DFT-r2SCAN predicts that a near-interface Si dangling bond with three C neighbours in SiO$_{2}$ on the polar 4H-SiC surfaces (0.8 Å into the 4H-SiC from interface 1, the Si face, (0001), of 4H-SiC against SiO2, total charge 0, reaction: Si-F + H2O → Si-OH + HF) (remark: one path at one site in one model; not checked against measurements) has an energy of the initial state relative to the neutral passivated site alone and H2O in the gas of -0.32 eV, an energy of the transition state relative to the neutral passivated site alone and H2O in the gas of 2.33 eV and an energy of the final state relative to the neutral passivated site alone and H2O in the gas of 0.11 eV.